compound & symmetry & system & experiment & theory & remark & result \\
\hline
monoclinic Al$_{8}$As$_{7}$Sb & Cm, #8 & - & - & LDA & - & calculated maximum gap around the Fermi energy 1.195 eV; calculated energy of the lowest unoccupied state relative to the highest occupied state 1.195 eV \\
Mn2Ni5Ge & Pbam & Co substituting for Ni (site 3 of 3), 1 in 20 & - & r²SCAN & - & lattice constant a 5.026 Å; b-axis lattice constant 9.978 Å; lattice constant c 3.710 Å; average distance from the dopant site to its 12 nearest neighbors 2.546 Å; ΔV/V (per-atom volumes) 0.044 % \\
SrBi2O6 & P-31m & Au substituting for Bi, 1 in 6 & undoped SrBi2O6 (PbSb2O6 type, P-31m): band gap = 1.93 eV & GW (G0W0@r2SCAN) & - & calculated maximum gap around the Fermi energy 3.176 eV; calculated energy of the lowest unoccupied state relative to the highest occupied state 3.176 eV \\
rhombohedral Ni$_{3}$Cu$_{3}$Al$_{2}$ & R3m, #160 & - & - & LDA & - & DOS within ~0.4 eV of E$_{F}$ 0.536 states/eV per atom \\
orthorhombic Cd$_{4}$SSe$_{2}$Te & Amm2, #38 & - & - & GGA-PBEsol & doubtful: the gap is so narrow that the bands may be crossed or inverted & calculated VBM–CBM gap 0.1 eV \\
CuSnO3 & Pmma & - & - & r2SCAN+rVV10 & - & calculated VBM–CBM gap 0.0 eV \\
Co5Ga6 & Immm & - & - & r²SCAN & - & calculated VBM–CBM gap 0.0 eV \\
Na2TlAs & P21/m & neutral Na-on-Tl antisite, 32-atom cell, from the pure elements & - & LDA & doubtful: it includes the strain energy of another functional's geometry & formation energy E$_{f}$ -0.2 eV \\
SrMg6Ge2 & P4/mmm & Ga substituting for Ge, 1 in 8 & - & r2SCAN+SOC & - & DOS within ~0.4 eV of E$_{F}$ 0.305 states/eV per atom \\
hexagonal V$_{4}$InC$_{2}$As(11-20) slab & P-6m2, #187 & 4.5 Å thick film & - & HISS & - & DOS within ~0.2 eV of E$_{F}$ 0.251 states/eV per atom \\
trigonal BaTlAs & P3m1, #156 & Cd incorporated on the Tl sublattice, sublattice concentration 1/9 & - & SevenNet-l3i5 (machine-learned potential) & - & substitution energy -0.2 eV \\
monoclinic LaCoC(010) slab & P2$_{1}$/c, #14 & 9.4 Å thick film & - & LDA & - & surface energy σ 1.6 J/m^2 \\
YGaAl6N8 & P-42m & neutral N vacancy (next to 3 Al and 1 Y), 32-atom cell & - & r2SCAN+D3(BJ) & doubtful & calculated maximum gap around the Fermi energy 1.012 eV \\
Ruddlesden–Popper Ba$_{3}$Zr$_{2}$O$_{7}$ & - & - & - & HSE & - & calculated VBM–CBM gap 4.7 eV \\
trigonal Hf$_{2}$Zr$_{3}$N$_{4}$(10-10) slab & P-3m1, #164 & 8.3 Å thick film & - & r²SCAN & - & DOS within ~0.2 eV of E$_{F}$ 0.517 states/eV per atom \\
SrCuSi3 & I4mm & - & - & vdW-DF2 & - & DOS within ~0.4 eV of E$_{F}$ 0.258 states/eV per atom \\